Calculated properties

When Pb₃SnSe₃S (Cm) is calculated with r2SCAN meta-GGA, the S–neighbour distance averaged over the 6 closest atoms is 2.999 Å and the Se–neighbour distance averaged over the 6 closest atoms is 3.073 Å.
When Ca4N4SeS (C2) is calculated with r2SCAN meta-GGA, the S–neighbour distance averaged over the 6 closest atoms is 2.823 Å and the Se–neighbour distance averaged over the 6 closest atoms is 2.883 Å.
We ran r2SCAN meta-GGA on Ra₂SO (Imm2) and found that its S–neighbour distance averaged over the 6 closest atoms is 3.252 Å.
When Lu₄N₂S₂Se (C2/m) is calculated with r2SCAN meta-GGA, the S–neighbour distance averaged over the 6 closest atoms is 2.913 Å.